According to r2SCAN, interstitial P in 4H-SiC (space group P63mc) (4H polytype, charge +3) has a nearest-neighbor P–C distance (3 C atoms) of 1.81 angstrom, a spring constant along the P–C axis for each of the 3 nearest C atoms of 10.9 eV/Å², a nearest-neighbor P–Si distance (3 Si atoms) of 2.34 angstrom, a spring constant along the P–Si axis for each of the 3 nearest Si atoms of 7.9 eV/Å², a P–Si distance (4th to 6th nearest Si atoms) of 2.37 angstrom and a bond-stretching force constant k between P and its 4th through 6th closest Si atoms of 9.3 eV/Å².